Simulation summary

Formula  Space group  Case  Theory  Formation energy [eV atom⁻¹]  expt.
Mg3S2Te  P3m1, no. 156  -  PBE  -1.2  -
cubic mercury telluride  F-43m, no. 216  -  PBEsol  -0.1  formation enthalpy -7.6 kcal/mol (298 K)
Ta4NbV3C4  Pm, no. 6  -  MACE-MPA-0 (machine-learned potential)  -0.5  -
ordered Sn0.75Ge0.25Se  -  free-standing 2D crystal  PBE  -0.2  -